| crystal | case | method | remark | result |
|---|---|---|---|---|
| SiMe3(NEt2) adsorbed on TiN(111), with a full layer of O in the places of the next N | 1.08 intact molecules per nm² | r²SCAN+rVV10 | an idealized termination; a bond of the surface opens | length of the shortest adsorbate-to-surface N-Ti bond 2.15 angstrom; largest change in Si-N bond length on adsorption 0.114 angstrom; largest change in C-N bond length on adsorption 0.061 angstrom; largest change in Si-C bond length on adsorption -0.015 angstrom |
| Ta(NtBu)(NEt2)3 adsorbed on bare C54-TiSi2(001) | coverage 0.64 per nm², intact | rev-vdW-DF2 | partly dissociated, with a bond stretched by over 18%; the thin slab distorts; the surface is metastable, as it has a lower form; at best metastable, as a reacted form is lower in r2SCAN+rVV10; a bond of the surface opens | length of the shortest adsorbate-to-surface N-Ti bond 2.09 angstrom |